| compound | system | method | remark | electronic adsorption energy ΔE_ads, exothermic negative [eV] |
|---|---|---|---|---|
| CH4 precursor or reactant on a dried a-SiO2 film surface with strained, exposed Si and 1.4 free OH/nm² | adsorbed as the whole molecule, 0.69 per square nanometre | HSE06-D3//r2SCAN+rVV10 | the same calculation in r2SCAN+rVV10 missed its lab check; one small patch, and a learned potential made the glass; the surface is metastable, as it has a lower form | -0.28 |